r2SCAN gives the (001) surface of Ir5Rh4 in Immm (5.7 Å film) a surface energy of 3.04 J/m2.